| Formula | Symmetry | Method | Remark | Calculated DD-RSH-CAM direct–fundamental gap difference E$_g$,dir − E$_g$ [eV] |
|---|---|---|---|---|
| Sr$_2$BN$_2$Br | R$\bar{3}$m | DD-RSH-CAM with spin-orbit coupling | - | 0.49 |
| Pr₂PbSi₂S₈ | Cc | DD-RSH-CAM | 4f levels left out | 0.08 |
| Cd2Zn2TeSe3 | C2 | DD-RSH-CAM with spin-orbit coupling | - | 0.00 |
| InAl2P3 | Imm2 | DD-RSH-CAM with spin-orbit coupling | - | 0.12 |
| In$_2$O(PO$_4$) | C2/m | DD-RSH-CAM with spin-orbit coupling | - | 0.68 |
| SrIn$_2$P$_2$ | P6$_3$/mmc | DD-RSH-CAM with spin-orbit coupling | - | 0.00 |
| Mg$_2$PN$_3$ | Cmc2$_1$ | DD-RSH-CAM | - | 0.86 |
| Y$_4$Zr$_3$O$_{12}$ | P$\bar{1}$ | DD-RSH-CAM with spin-orbit coupling | - | 0.10 |